{"formula": "Ag₂GaAl₄", "sg": "#166", "case": "Pb_Ag, 1 out of 8", "xc": "DFT (PBEsol)", "density of states N(E) averaged over approximately EF ± 0.4 eV [states/eV per atom]": 0.324}
{"formula": "Nb₆Si₃S₃Te₂Se", "sg": "#157", "xc": "r2SCAN+D3(BJ)", "enthalpy of formation [eV per atom]": -0.66}
{"formula": "SnPtS₃Te", "sg": "#8", "case": "As_Te (site 1 of 2), 1 out of 4", "xc": "r2SCAN+D3(BJ)", "cell length a [Å]": 25.06, "b-axis lattice constant [Å]": 3.607, "c-axis length [Å]": 6.406, "⟨d⟩ from the doped site to its 3 NNs [Å]": 2.518, "per-atom volume change ΔV/V0 [%]": -1.646}
{"formula": "Nb₄AuZnC₂", "sg": "#187", "case": "Nb_Au (q = 0), simulation box of 32 atoms", "xc": "HSE06 hybrid DFT", "density of states N(E) averaged over approximately EF ± 0.4 eV [states/eV per atom]": 0.442}
{"formula": "CsCOF₃", "sg": "#14", "case": "V_F (q = 0) (2-fold site), simulation box of 24 atoms", "xc": "v2-sregTM", "total spin magnetic moment of the cell [μB]": 1.002, "maximum local spin moment [μB]": 0.312}
{"formula": "3R-CuInO₂", "case": "Ga_In, 1 out of 7", "xc": "SevenNet-0 (machine-learned potential)", "ΔE_sub [eV]": -0.55}
{"formula": "MgTi₂C", "sg": "#194", "xc": "HISS", "density of states N(E) averaged over approximately EF ± 0.4 eV [states/eV per atom]": 0.464}
{"formula": "Ga₂Al₃N₅", "sg": "#160", "case": "V_N (q = 0) (site 1 of 5), relative to the pure elements, supercell of 40 atoms", "xc": "HSE06 hybrid DFT", "remark": "doubtful: it includes the strain energy of another functional's geometry", "formation energy [eV]": 4.20}
{"formula": "Ti3Ag3S8", "sg": "R-3m", "case": "Sn substituting for Ti, 1 in 6", "xc": "HSE06 hybrid DFT", "density of states N(E) averaged over approximately EF ± 0.4 eV [states/eV per atom]": 0.182}
{"formula": "Zn₂SnPbAs₂Sb₂", "sg": "#5", "xc": "DFT (PBEsol)", "cell volume per atom [A^3/atom]": 28.6}
{"formula": "Zr₃Ta₂AlC₂", "sg": "#156", "case": "Ga_Al, 1 out of 4", "xc": "PET-MAD-S 1.6 (machine-learned potential)", "ΔE_sub [eV]": -0.12}
{"formula": "BaCu₄P₂(110) surface", "sg": "#12", "case": "t_film = 7.6 Å", "xc": "DFT (PBEsol)", "work function φ [eV]": 4.49}
{"formula": "Cs₂NiCl₅", "sg": "#107", "xc": "r2SCAN meta-GGA", "direction-averaged hole mass mh (harmonic mean) [m_0]": 1.877, "Voigt–Reuss–Hill shear modulus [GPa]": 6.04, "Young's modulus (Voigt–Reuss–Hill average) [GPa]": 15.48, "elastic constant C11 [GPa]": 17.95, "elastic constant C12 [GPa]": 6.88, "elastic constant C13 [GPa]": 9.57}
{"formula": "Au₂Al(010) surface", "sg": "#36", "case": "t_film = 8.9 Å", "xc": "r2SCAN meta-GGA", "nearest-neighbor distance averaged over all atoms [Å]": 2.581, "slab thickness d between the centres of the outermost atoms [Å]": 7.202, "minimum atomic pair distance r_min [Å]": 2.561}
{"formula": "V₃Mo₄", "sg": "#148", "case": "Re_Mo (next to 2 Mo and 6 V), 1 out of 16", "xc": "DFT (PBEsol)", "ΔE_sub [eV]": -0.51}
{"formula": "La₆Pt₄CuAuIn₆", "sg": "#189", "xc": "PET-MAD-S 1.6 (machine-learned potential)", "elastic constant C44 [GPa]": 45.22, "frequency of the highest optical mode at Γ in the computed cell [cm⁻¹]": 178.8, "La₃Pt₂CuIn₃–La₃Pt₂AuIn₃ mixing energy (P-62m endmembers as reference) [meV atom⁻¹]": 1.137, "VRH Poisson's ratio": 0.290, "speed of sound (longitudinal, polycrystalline) [km/s]": 3.593, "shear sound speed (polycrystalline) [km/s]": 1.954}
{"formula": "MoAl₅", "sg": "#15", "case": "Pb_Mo, 1 out of 6", "xc": "HSE06 hybrid DFT", "density of states N(E) averaged over approximately EF ± 0.4 eV [states/eV per atom]": 0.301}
{"formula": "chalcopyrite CdSnAs₂", "case": "In_Sn, 1 out of 8", "xc": "HSE06 hybrid DFT", "remark": "doubtful", "total spin magnetic moment of the cell [μB]": 0.250, "maximum local spin moment [μB]": 0.020}
{"formula": "CuBC₄N₄", "sg": "#215", "xc": "HSE06 hybrid DFT", "calculated largest energy gap near the Fermi level [eV]": 4.827, "calculated E_LUMO − E_HOMO [eV]": 4.827}
{"formula": "TiSnS₄", "sg": "#17", "case": "V_Ti (q = 0), simulation box of 24 atoms", "xc": "HSE12", "calculated largest energy gap near the Fermi level [eV]": 1.454, "calculated E_LUMO − E_HOMO [eV]": 1.454}
{"formula": "BaRa₃Te₄", "sg": "#221", "xc": "PET-MAD-S 1.6 (machine-learned potential)", "shear sound speed (polycrystalline) [km/s]": 1.509, "elastic Debye temperature θD [K]": 138.5}
{"formula": "Ti₄NbNi₃Ge₄", "sg": "#6", "case": "Cu_Ni (3-fold site), 1 out of 6", "xc": "r2SCAN meta-GGA", "density of states N(E) averaged over approximately EF ± 0.4 eV [states/eV per atom]": 0.643}
{"formula": "Ag₅Al₇", "sg": "#10", "case": "Si_Al (next to 7 Ag and 5 Al), 1 out of 14", "xc": "DFT (PBEsol)", "density of states N(E) averaged over approximately EF ± 0.4 eV [states/eV per atom]": 0.318}
{"formula": "KIBr2", "sg": "R-3m", "xc": "r2SCAN meta-GGA", "cell length a [Å]": 5.234, "c-axis length [Å]": 24.64}
{"formula": "Y₄CuIn(010) surface", "sg": "#11", "case": "t_film = 10.4 Å", "xc": "r2SCAN meta-GGA", "density of states N(E) averaged over approximately EF ± 0.2 eV [states/eV per atom]": 1.082}
{"formula": "Rh₂CoAl₄", "sg": "#123", "case": "Co_Rh (q = 0) (site 2 of 2), simulation box of 28 atoms", "xc": "MS0", "density of states N(E) averaged over approximately EF ± 0.4 eV [states/eV per atom]": 0.424}
{"formula": "Sr₂SnO₂S₂(010) surface", "sg": "#12", "case": "t_film = 5.7 Å", "xc": "DFT (PBEsol)", "CBM depth below vacuum [eV]": 2.39}
{"formula": "FeCoNi", "case": "thin film exposing the (001) face, thickness ≈ 11 Å, indices referred to the ordered cell", "xc": "HISS", "magnetization M [μB/atom]": 1.91}
{"formula": "Ta2CSeS", "sg": "P2/m", "xc": "r2SCAN meta-GGA", "density of states N(E) averaged over approximately EF ± 0.4 eV [states/eV per atom]": 0.230}
{"formula": "Mg3BN3", "sg": "P4/mmm", "case": "(110) surface, 6.5 Å film", "xc": "HSE06 hybrid DFT", "surface energy per unit area [J/m2]": 0.76}
{"formula": "BaPdSbO6", "sg": "P312", "case": "(11-20) surface, 10.5 Å film", "xc": "mBEEF", "remark": "doubtful: it includes the strain energy of another functional's geometry", "surface energy per unit area [J/m2]": 1.01}
{"formula": "MoGeO₄", "sg": "#109", "case": "V_Ge (q = 0), simulation box of 24 atoms", "xc": "HSE12", "total spin magnetic moment of the cell [μB]": 4, "maximum local spin moment [μB]": 1.250}